DFT results

RPBE on r²SCAN geometries gives the point defect Ir_Au in Au (Fm-3m) (remark: not checked against measurements) a solution energy of Ir relative to bulk Ir of 1.23 eV. DFT (r2SCAN) predicts that Ga on Al's site in PtAl2 (Fm-3m) (rich limits set by the pure elements or spontaneous vacancies, ignoring other compounds) (remark: not checked against measurements) has a solution energy of Ga under Pt-rich conditions, relative to bulk Ga of -0.98 eV and a solution energy of Ga under Al-rich conditions, relative to bulk Ga of 0.47 eV. optB86b-vdW on r²SCAN geometries gives the point defect Cu_i in Pd2Si (P-62m) (remark: not checked against measurements) a solution energy of Cu relative to bulk Cu of 0.39 eV. optB86b-vdW on r²SCAN geometries predicts that the point defect Mn_Nb in Nb2N (P-31m) (rich limits from the elemental reference phases or the onset of spontaneous vacancy formation, neglecting secondary compound phases) (remark: not checked against measurements) has a solution energy of Mn under Nb-rich conditions, relative to bulk Mn of 1.68 eV and a solution energy of Mn under N-rich conditions, relative to bulk Mn of 0.10 eV. r²SCAN+rVV10 on rescaled r²SCAN geometries gives S trapped at a vacancy of N in TaN (P-6m2) (S next to 6 Ta and 8 N, including the vacancy's formation, S taken from S2 gas, removed N referred to the pure element) (remark: not checked against measurements) a heat of solution without zero-point correction of 2.29 eV and an E_sol incl. r2SCAN ZPE of 2.36 eV. optB86b-vdW on r²SCAN geometries gives the point defect Ca_Ni in Ni2Si (Pnma) (most stable of the symmetry-inequivalent sites) (remark: not checked against measurements) a defect formation energy of dissolved Ca, chemical potentials fixed by bulk Ca and bulk Ni of 2.32 eV. PBEsol on r²SCAN geometries gives the point defect Mn_Zr in ZrSi2 (Cmcm) (rich limits from the elemental reference phases or the onset of spontaneous vacancy formation, neglecting secondary compound phases) (remark: not checked against measurements) a solution energy of Mn under Zr-rich conditions, relative to bulk Mn of 3.00 eV and a solution energy of Mn under Si-rich conditions, relative to bulk Mn of 0.73 eV. optB86b-vdW on r²SCAN geometries predicts that the point defect Ir_B in NbB2 (P6/mmm) (remark: not checked against measurements) has a defect formation energy of dissolved Ir, chemical potentials fixed by bulk Ir and bulk B of 2.29 eV. optB86b-vdW on r²SCAN geometries predicts that Sb on N's site in HfN (Fm-3m) (rich limits set by the pure elements or spontaneous vacancies, ignoring other compounds) (remark: not checked against measurements) has a solution energy of Sb under Hf-rich conditions, relative to bulk Sb of 6.73 eV and a solution energy of Sb under N-rich conditions, relative to bulk Sb of 8.39 eV. PBEsol on rescaled r²SCAN geometries gives the point defect S_i in TiSi2 (Fddd) (ground-state site, S source: H2S, by-product: H2) (remark: not checked against measurements; the lowest interstitial has a host atom off its site, which may take a high barrier to reach) a heat of solution without zero-point correction of 2.46 eV and an E_sol incl. r2SCAN ZPE of 2.37 eV. PBEsol on r²SCAN geometries gives the point defect Li_Al in Ti2AlC (P63/mmc) (remark: not checked against measurements; a structure wasn't relaxed in its final electronic state) a defect formation energy of dissolved Li, chemical potentials fixed by bulk Li and bulk Al of 1.82 eV. DFT (r2SCAN) predicts that the point defect Cr_Al in AuAl2 (Fm-3m) (remark: not checked against measurements) has a defect formation energy of dissolved Cr, chemical potentials fixed by bulk Cr and bulk Al of 1.31 eV.